First-principles data

Crystal  Symmetry  System  Method  Remark  Result
In6GaNAs6  P1  neutral As-on-In antisite defect (As_{In}) (site 3 of 6), 42-atom supercell, elemental reference states  DFT-LDA  doubtful: it includes the strain energy of another functional's geometry  defect formation energy 1.58 eV
MgI2  P3m1  2D slab, 4L  r2SCAN+D3(BJ)+SOC  -  ionization energy 6.36 eV
ordered In0.8Al0.2P0.6As0.4  Cm  Ge incorporated on the As sublattice (Ge_{As}), 1 out of 6  hybrid DFT (HSE06)  -  calculated largest energy gap near the Fermi level 0.988 eV; calculated HOMO-LUMO gap 0.000 eV
Ir8Rh  I4/mmm  (100) surface, 8.1 Å film  HISS  -  near-Fermi-level density of states (DOS, window half-width ≈ 0.2 eV) 0.838 states/eV per atom
Ru2CoNi  P-6m2  neutral Ni-on-Ru antisite defect (Ni_{Ru}), 36-atom host supercell  DFT (r2SCAN)  doubtful  total magnetic moment per cell 9.123 Bohr magnetons
Al4Zr2C5  R-3m  P incorporated on the C sublattice (P_{C}) (next to 5 Al), x_P = 20%  revTPSS  -  near-Fermi-level density of states (DOS, window half-width ≈ 0.4 eV) 0.135 states/eV per atom
Hf3ZrTi2Ge3  Amm2  -  DFT (r2SCAN)  -  mean bond length at the Zr site for 4-fold coordination 2.720 Å
NaLiPo  P4/nmm  Cd incorporated on the Li sublattice (Cd_{Li}), 1 out of 8  DFT (r2SCAN)  -  lattice constant a 4.669 Å; unit cell dimension c 7.692 Å; ⟨d⟩ from the doped site to its 4 NNs 3.068 Å; change in cell volume per atom 3.208 %
Rh3Pt5  C2  neutral Rh-on-Pt antisite defect (Rh_{Pt}) (next to 4 Pt and 8 Rh), 32-atom host supercell  DFT (PBEsol)  -  near-Fermi-level density of states (DOS, window half-width ≈ 0.4 eV) 1.559 states/eV per atom
LiRhS2(10-10) surface  P-3m1  t_film = 6.2 Å  SCAN  -  ionization energy 5.87 eV
ScCoZn  P31m  Ir incorporated on the Co sublattice (Ir_{Co}) (next to 6 Sc and 3 Zn), 1 out of 9  DFT (r2SCAN)  -  ΔE_sub -1.64 eV
RhPd  -  (0001) slab, ~9 Å slab cut parallel to the {0001} planes of the hexagonal parent structure  DFT (r2SCAN)  -  workfunction 5.09 eV
Ba2ScO4(001) surface  I4/mmm  t_film = 13.2 Å  r2SCAN+rVV10  -  workfunction 4.37 eV
Ga3Al4P6As  R3m  -  hybrid DFT (HSE06)  -  calculated largest energy gap near the Fermi level 1.782 eV; calculated HOMO-LUMO gap 1.782 eV
Sr2Au2Ge3  Cmcm  -  DFT (PBEsol)  -  lowest optical phonon frequency at Γ (imaginary shown as negative) -26.75 cm⁻¹
HfTaC2  P4/nmm  (100) surface, 6.4 Å film  DFT (PBEsol)  -  average nearest-neighbor distance ⟨dNN⟩ 2.135 Å; distance between the top and bottom atomic planes of the slab 4.739 Å; minimum interatomic distance 2.087 Å